Relaxed structures from a DFT study of Co on C's site at the 30° Shockley partial in C (Fd-3m)

They can include metastable forms and reference structures, such as a clean host or a free molecule. Learned potentials proposed many of the starting structures, and made any amorphous part.

The defect in the perfect supercell (C575Co, charge +1), relaxed in r2SCAN:
576
Lattice="13.0796 -12.3316 0 13.0796 12.3316 0 0 0 10.0687" pbc="T T T"
C 13.08 -10.789 0
C 14.532 -10.277 0
C 10.173 -8.731 0
C 14.53 -8.736 0.001
C 11.626 -8.219 0
C 15.982 -8.225 0.001
C 7.266 -6.677 0
C 11.624 -6.678 0
C 15.977 -6.684 0.002
C 8.719 -6.164 0
C 13.077 -6.166 0
C 17.427 -6.173 0.004
C 8.719 -4.623 0
C 13.075 -4.624 0
C 17.407 -4.628 0.011
C 5.814 -4.11 0
C 10.172 -4.11 0
C 14.526 -4.111 0.001
C 18.861 -4.113 0.014
C 5.814 -2.569 0
C 10.172 -2.569 0
C 14.529 -2.569 0
C 23.258 -2.562 0.007
C 2.908 -2.055 0
C 7.267 -2.056 0
C 11.625 -2.056 0
C 15.982 -2.054 0.001
C 20.337 -2.024 0.014
C 2.907 -0.514 0
C 7.266 -0.515 0
C 11.626 -0.515 0
C 15.984 -0.512 0
C 20.339 -0.482 0.011
C 24.709 -0.509 0.001
C 0.002 0.002 0.001
C 4.36 -0.001 0
C 8.72 -0.002 0
C 13.079 -0.001 0
C 17.437 0.004 0.001
C 21.802 0.014 0.004
C 4.359 1.539 0
C 8.72 1.539 0
C 13.081 1.54 0
C 17.438 1.545 0
C 21.8 1.552 0.002
C 5.812 2.051 0.001
C 10.175 2.051 0
C 14.533 2.055 0
C 18.891 2.062 0.001
C 23.254 2.061 0.001
C 5.81 3.591 0.001
C 10.177 3.591 0.001
C 14.535 3.596 0
C 18.892 3.601 0
C 7.265 4.105 0.002
C 11.63 4.106 0.001
C 15.987 4.111 0
C 20.346 4.114 0
C 7.262 5.645 0.007
C 11.633 5.647 0.002
C 15.988 5.652 0
C 8.732 6.139 0.018
C 13.085 6.164 0.001
C 17.441 6.167 0
C 13.087 7.706 0.001
C 17.441 7.708 0
C 10.202 8.219 0.018
C 14.538 8.221 0
C 14.535 9.763 0
C 11.631 10.279 0.002
C 8.813 7.642 0.155
C 12.353 -10.275 1.259
C 12.352 -8.734 1.259
C 16.71 -8.737 1.259
C 9.446 -8.218 1.259
C 13.804 -8.221 1.259
C 9.445 -6.677 1.259
C 13.802 -6.68 1.259
C 18.161 -6.684 1.261
C 6.54 -6.164 1.258
C 10.898 -6.165 1.259
C 15.253 -6.167 1.26
C 6.54 -4.623 1.258
C 10.898 -4.624 1.259
C 15.249 -4.625 1.262
C 19.614 -4.632 1.264
C 7.993 -4.11 1.258
C 12.35 -4.111 1.259
C 16.697 -4.111 1.266
C 21.075 -4.112 1.287
C 3.635 -2.569 1.258
C 7.993 -2.569 1.258
C 12.351 -2.57 1.259
C 16.707 -2.568 1.26
C 21.078 -2.562 1.264
C 5.087 -2.055 1.258
C 9.446 -2.056 1.258
C 13.804 -2.055 1.259
C 18.161 -2.052 1.26
C 22.529 -2.05 1.262
C 0.729 -0.513 1.259
C 5.087 -0.515 1.259
C 9.446 -0.515 1.258
C 13.805 -0.514 1.259
C 18.163 -0.508 1.26
C 22.528 -0.507 1.261
C 2.181 0 1.259
C 6.54 -0.002 1.259
C 10.9 -0.002 1.258
C 15.258 0.001 1.259
C 19.614 0.015 1.266
C 23.982 0.004 1.26
C 2.179 1.541 1.259
C 6.54 1.538 1.259
C 10.901 1.538 1.259
C 15.259 1.542 1.259
C 23.98 1.545 1.259
C 19.617 1.552 1.262
C 3.632 2.053 1.259
C 7.993 2.051 1.259
C 12.354 2.053 1.259
C 16.712 2.057 1.259
C 21.072 2.062 1.26
C 7.994 3.591 1.261
C 12.356 3.593 1.259
C 16.713 3.598 1.259
C 21.072 3.602 1.259
C 5.084 4.107 1.26
C 9.452 4.096 1.265
C 13.809 4.109 1.259
C 18.166 4.114 1.259
C 9.46 5.627 1.276
C 13.811 5.65 1.259
C 18.167 5.654 1.259
C 6.536 6.161 1.262
C 10.91 6.158 1.264
C 15.263 6.166 1.259
C 10.928 7.703 1.276
C 15.264 7.707 1.259
C 12.369 8.221 1.265
C 16.715 8.222 1.258
C 12.359 9.764 1.261
C 13.81 10.278 1.259
C 13.08 -10.789 2.517
C 14.533 -10.276 2.517
C 10.172 -8.732 2.517
C 14.531 -8.735 2.517
C 11.625 -8.22 2.517
C 15.984 -8.223 2.518
C 7.266 -6.677 2.517
C 11.624 -6.679 2.517
C 15.982 -6.681 2.518
C 8.719 -6.164 2.517
C 13.076 -6.166 2.518
C 17.435 -6.168 2.518
C 8.719 -4.623 2.517
C 13.075 -4.625 2.518
C 17.433 -4.626 2.519
C 5.814 -4.11 2.517
C 10.171 -4.11 2.517
C 14.526 -4.111 2.519
C 18.889 -4.112 2.519
C 5.814 -2.569 2.517
C 10.172 -2.57 2.517
C 14.53 -2.569 2.518
C 18.892 -2.568 2.517
C 23.257 -2.567 2.52
C 2.909 -2.055 2.517
C 7.267 -2.056 2.517
C 11.625 -2.056 2.517
C 15.983 -2.054 2.518
C 20.346 -2.051 2.519
C 2.908 -0.514 2.517
C 7.267 -0.515 2.517
C 11.626 -0.516 2.517
C 15.984 -0.513 2.518
C 20.346 -0.507 2.519
C 24.708 -0.512 2.518
C 0.002 0.001 2.517
C 4.361 -0.001 2.517
C 8.72 -0.002 2.517
C 13.079 -0.001 2.517
C 17.437 0.003 2.518
C 21.8 0.005 2.518
C 4.359 1.54 2.517
C 8.721 1.538 2.518
C 13.081 1.539 2.517
C 17.439 1.544 2.518
C 21.799 1.546 2.518
C 10.175 2.048 2.518
C 5.813 2.053 2.517
C 14.534 2.055 2.517
C 18.891 2.062 2.519
C 23.253 2.058 2.518
C 5.812 3.594 2.518
C 10.178 3.586 2.52
C 14.535 3.596 2.517
C 18.892 3.601 2.518
C 7.266 4.106 2.518
C 11.631 4.105 2.519
C 15.988 4.111 2.517
C 20.346 4.114 2.518
C 7.266 5.647 2.519
C 11.635 5.646 2.52
C 15.989 5.652 2.517
C 8.723 6.157 2.523
C 13.087 6.164 2.519
C 17.441 6.167 2.517
C 8.726 7.703 2.54
C 13.091 7.706 2.52
C 17.442 7.708 2.517
C 10.182 8.221 2.523
C 14.54 8.221 2.518
C 14.537 9.763 2.518
C 11.631 10.278 2.518
C 12.353 -10.275 3.776
C 12.352 -8.734 3.776
C 16.711 -8.736 3.776
C 9.446 -8.219 3.776
C 13.805 -8.221 3.776
C 9.445 -6.678 3.776
C 13.803 -6.68 3.776
C 18.163 -6.682 3.776
C 6.54 -6.164 3.776
C 10.898 -6.165 3.776
C 15.256 -6.167 3.776
C 6.54 -4.623 3.776
C 10.897 -4.624 3.776
C 15.255 -4.625 3.776
C 19.618 -4.627 3.776
C 7.993 -4.11 3.776
C 12.349 -4.111 3.776
C 16.708 -4.111 3.776
C 21.073 -4.11 3.776
C 3.635 -2.569 3.776
C 7.993 -2.569 3.776
C 12.351 -2.57 3.776
C 16.71 -2.569 3.776
C 21.074 -2.566 3.776
C 5.088 -2.055 3.776
C 9.446 -2.056 3.776
C 13.804 -2.055 3.776
C 18.164 -2.054 3.776
C 22.528 -2.052 3.776
C 0.729 -0.513 3.776
C 5.087 -0.514 3.776
C 9.447 -0.516 3.776
C 13.805 -0.514 3.776
C 18.165 -0.512 3.776
C 22.527 -0.51 3.776
C 2.181 0 3.776
C 6.54 -0.002 3.776
C 10.9 -0.003 3.776
C 15.258 0.001 3.776
C 19.618 0.004 3.776
C 23.981 0.003 3.776
C 2.18 1.541 3.776
C 6.54 1.539 3.776
C 10.902 1.536 3.776
C 15.259 1.542 3.776
C 19.619 1.546 3.776
C 23.98 1.544 3.776
C 3.633 2.054 3.776
C 7.994 2.051 3.776
C 12.355 2.052 3.776
C 16.712 2.057 3.776
C 21.072 2.059 3.776
C 7.994 3.592 3.776
C 12.357 3.592 3.776
C 16.713 3.598 3.776
C 21.072 3.6 3.776
C 5.085 4.108 3.776
C 9.45 4.102 3.776
C 13.81 4.108 3.776
C 18.166 4.114 3.776
C 9.451 5.643 3.776
C 13.812 5.65 3.776
C 18.167 5.654 3.776
C 6.538 6.163 3.776
C 10.905 6.162 3.776
C 15.264 6.166 3.776
C 10.91 7.705 3.776
C 15.266 7.707 3.776
C 12.362 8.221 3.776
C 16.717 8.222 3.776
C 12.358 9.763 3.776
C 13.81 10.277 3.776
C 13.08 -10.789 5.034
C 14.533 -10.276 5.034
C 10.172 -8.732 5.034
C 14.531 -8.735 5.034
C 11.625 -8.22 5.034
C 15.984 -8.223 5.034
C 7.266 -6.677 5.034
C 11.624 -6.679 5.034
C 15.982 -6.681 5.034
C 8.719 -6.164 5.034
C 13.076 -6.166 5.034
C 17.435 -6.168 5.033
C 8.719 -4.623 5.034
C 13.075 -4.625 5.033
C 17.433 -4.626 5.033
C 5.814 -4.11 5.034
C 10.171 -4.11 5.034
C 14.526 -4.111 5.032
C 18.889 -4.112 5.032
C 5.814 -2.569 5.034
C 10.172 -2.57 5.034
C 14.53 -2.569 5.034
C 18.892 -2.568 5.035
C 23.257 -2.567 5.032
C 2.909 -2.055 5.034
C 7.267 -2.056 5.034
C 11.625 -2.056 5.034
C 15.983 -2.054 5.033
C 20.346 -2.051 5.033
C 2.908 -0.514 5.034
C 7.267 -0.515 5.034
C 11.626 -0.516 5.034
C 15.984 -0.513 5.034
C 20.345 -0.507 5.033
C 24.708 -0.512 5.034
C 0.002 0.001 5.034
C 4.361 -0.001 5.034
C 8.72 -0.002 5.034
C 13.079 -0.001 5.034
C 17.437 0.003 5.033
C 21.8 0.005 5.033
C 4.359 1.54 5.034
C 8.721 1.538 5.034
C 13.081 1.539 5.034
C 17.439 1.544 5.034
C 21.799 1.546 5.034
C 10.175 2.048 5.033
C 5.813 2.053 5.034
C 14.534 2.055 5.034
C 18.891 2.062 5.032
C 23.253 2.058 5.034
C 5.812 3.593 5.034
C 10.178 3.586 5.031
C 14.535 3.596 5.034
C 18.892 3.601 5.033
C 7.266 4.106 5.033
C 11.631 4.105 5.033
C 15.988 4.111 5.034
C 20.346 4.114 5.034
C 7.266 5.647 5.032
C 11.635 5.646 5.031
C 15.989 5.652 5.034
C 8.723 6.157 5.028
C 13.087 6.164 5.033
C 17.441 6.167 5.034
C 8.726 7.702 5.011
C 13.091 7.706 5.031
C 17.442 7.708 5.034
C 10.182 8.221 5.028
C 14.54 8.221 5.033
C 14.537 9.763 5.034
C 11.631 10.278 5.033
C 12.353 -10.275 6.292
C 12.352 -8.734 6.292
C 16.71 -8.737 6.292
C 9.446 -8.218 6.292
C 13.804 -8.221 6.292
C 9.445 -6.677 6.293
C 13.802 -6.68 6.292
C 18.161 -6.684 6.291
C 6.54 -6.164 6.293
C 10.898 -6.165 6.293
C 15.253 -6.167 6.291
C 6.54 -4.623 6.293
C 10.898 -4.624 6.293
C 15.249 -4.625 6.289
C 19.614 -4.632 6.287
C 7.993 -4.11 6.293
C 12.35 -4.111 6.292
C 16.698 -4.111 6.286
C 21.076 -4.112 6.264
C 3.635 -2.569 6.293
C 7.993 -2.569 6.293
C 12.351 -2.57 6.293
C 16.707 -2.568 6.291
C 21.078 -2.562 6.287
C 5.087 -2.055 6.293
C 9.446 -2.056 6.293
C 13.804 -2.055 6.292
C 18.161 -2.052 6.291
C 22.529 -2.05 6.29
C 0.729 -0.513 6.292
C 5.087 -0.515 6.293
C 9.446 -0.515 6.293
C 13.805 -0.514 6.293
C 18.163 -0.508 6.291
C 22.528 -0.507 6.291
C 2.181 0 6.293
C 6.54 -0.002 6.293
C 10.9 -0.002 6.293
C 15.258 0.001 6.293
C 19.614 0.015 6.286
C 23.982 0.004 6.292
C 2.179 1.541 6.293
C 6.54 1.538 6.292
C 10.901 1.538 6.293
C 15.259 1.542 6.293
C 23.98 1.545 6.292
C 19.617 1.552 6.289
C 3.632 2.053 6.292
C 7.993 2.051 6.292
C 12.354 2.053 6.293
C 16.712 2.057 6.293
C 21.072 2.062 6.291
C 7.994 3.59 6.29
C 12.356 3.593 6.292
C 16.713 3.598 6.293
C 21.072 3.602 6.292
C 5.084 4.107 6.292
C 9.452 4.096 6.287
C 13.809 4.109 6.293
C 18.166 4.114 6.293
C 9.46 5.627 6.275
C 13.811 5.65 6.292
C 18.167 5.654 6.293
C 6.536 6.161 6.29
C 10.91 6.158 6.287
C 15.263 6.166 6.293
C 10.928 7.703 6.275
C 15.264 7.707 6.293
C 12.369 8.221 6.287
C 16.715 8.222 6.293
C 12.359 9.764 6.29
C 13.81 10.278 6.292
C 8.813 7.641 7.396
C 15.977 -6.684 7.55
C 17.427 -6.173 7.548
C 17.407 -4.628 7.54
C 18.861 -4.113 7.538
C 23.258 -2.562 7.544
C 20.337 -2.025 7.538
C 20.339 -0.482 7.54
C 21.802 0.014 7.548
C 21.8 1.552 7.55
C 7.265 4.105 7.55
C 7.262 5.645 7.544
C 11.633 5.647 7.55
C 8.732 6.139 7.534
C 10.202 8.219 7.534
C 11.631 10.279 7.55
C 13.08 -10.788 7.551
C 14.532 -10.277 7.551
C 10.173 -8.731 7.551
C 14.53 -8.736 7.551
C 11.626 -8.219 7.551
C 15.982 -8.225 7.551
C 7.266 -6.677 7.551
C 11.624 -6.678 7.551
C 8.719 -6.164 7.551
C 13.077 -6.166 7.551
C 8.719 -4.623 7.551
C 13.075 -4.624 7.551
C 5.814 -4.11 7.551
C 10.172 -4.11 7.551
C 14.526 -4.111 7.55
C 5.814 -2.569 7.551
C 10.172 -2.569 7.551
C 14.529 -2.569 7.551
C 18.883 -2.562 7.553
C 2.908 -2.055 7.551
C 7.267 -2.056 7.551
C 11.625 -2.056 7.551
C 15.982 -2.054 7.551
C 2.907 -0.514 7.551
C 7.266 -0.515 7.551
C 11.626 -0.515 7.551
C 15.984 -0.512 7.551
C 24.709 -0.509 7.55
C 0.002 0.002 7.551
C 4.36 -0.001 7.551
C 8.72 -0.002 7.551
C 13.079 -0.001 7.551
C 17.437 0.004 7.551
C 4.359 1.539 7.551
C 8.72 1.539 7.551
C 13.081 1.54 7.551
C 17.438 1.545 7.551
C 5.812 2.051 7.551
C 10.175 2.051 7.551
C 14.533 2.055 7.551
C 18.891 2.062 7.55
C 23.254 2.061 7.551
C 5.81 3.591 7.55
C 10.177 3.59 7.55
C 14.535 3.596 7.551
C 18.892 3.601 7.551
C 11.63 4.106 7.551
C 15.987 4.111 7.551
C 20.346 4.114 7.551
C 15.988 5.652 7.551
C 13.085 6.164 7.551
C 17.441 6.167 7.551
C 13.087 7.706 7.55
C 17.441 7.708 7.551
C 14.538 8.221 7.551
C 14.535 9.763 7.551
C 12.355 -10.272 8.81
C 12.353 -8.732 8.81
C 16.705 -8.743 8.81
C 9.446 -8.218 8.81
C 13.805 -8.221 8.81
C 9.446 -6.677 8.81
C 13.802 -6.68 8.81
C 18.141 -6.703 8.81
C 6.54 -6.164 8.81
C 10.898 -6.165 8.81
C 15.254 -6.167 8.81
C 19.433 -4.691 8.81
C 6.54 -4.623 8.81
C 10.898 -4.624 8.81
C 15.249 -4.625 8.81
C 7.993 -4.11 8.81
C 12.35 -4.11 8.81
C 16.698 -4.11 8.81
Co 21.07 -4.109 8.81
C 3.635 -2.569 8.81
C 7.993 -2.569 8.81
C 12.351 -2.569 8.81
C 16.706 -2.567 8.81
C 21.073 -2.372 8.81
C 5.087 -2.055 8.81
C 9.446 -2.056 8.81
C 13.804 -2.055 8.81
C 18.16 -2.051 8.81
C 22.543 -2.025 8.81
C 0.728 -0.514 8.81
C 5.087 -0.514 8.81
C 9.446 -0.515 8.81
C 13.805 -0.514 8.81
C 18.162 -0.508 8.81
C 22.54 -0.482 8.81
C 2.18 -0.001 8.81
C 6.54 -0.001 8.81
C 10.9 -0.002 8.81
C 15.258 0.001 8.81
C 19.614 0.014 8.81
C 23.988 0.014 8.81
C 2.178 1.539 8.81
C 6.539 1.539 8.81
C 10.901 1.538 8.81
C 15.259 1.542 8.81
C 19.617 1.552 8.81
C 23.983 1.551 8.81
C 3.63 2.051 8.81
C 7.993 2.053 8.81
C 12.354 2.053 8.81
C 16.712 2.057 8.81
C 21.073 2.062 8.81
C 7.993 3.594 8.81
C 12.356 3.594 8.81
C 16.713 3.598 8.81
C 21.072 3.602 8.81
C 5.077 4.097 8.81
C 9.45 4.104 8.81
C 13.809 4.109 8.81
C 18.166 4.114 8.81
C 9.457 5.644 8.81
C 13.81 5.651 8.81
C 18.167 5.654 8.81
C 6.517 6.139 8.81
C 10.907 6.161 8.81
C 15.262 6.166 8.81
C 10.911 7.7 8.81
C 15.263 7.707 8.81
C 12.36 8.22 8.81
C 16.715 8.222 8.81
C 12.355 9.763 8.81
C 13.808 10.277 8.81
C 18.883 -2.562 10.067
